First-principles data

LDA predicts that Al₂CuLiS₄ (I4̄) (at the lattice parameters of LiCuAl₂Se₄) has a lowest q = 0 optical phonon frequency ν_opt (minus sign if imaginary) of 88.77 1/cm, a mean electronic dielectric constant ε_∞ of 5.573, a n_∞ (orientational average) of 2.361 and a birefringence Δn (n_e − n_o) of -0.018. PBEsol gives Al₆GaP₇ (R3m) an elastic tensor component C13 of 46.30 GPa, an elastic tensor component C33 of 167.2 GPa, an elastic tensor component C44 of 41.09 GPa, a ν (Hill average) of 0.272, an empirical-model Hv of 7.041 GPa and a polycrystalline longitudinal sound velocity of 7.559 km/s. HISS gives La₂Ca₃ (R3̄m) a theoretical E_g of 0.0 eV. HISS gives ZnIrBa₂N (P4/mmm) a lowest q = 0 optical phonon frequency ν_opt (minus sign if imaginary) of 33.65 1/cm.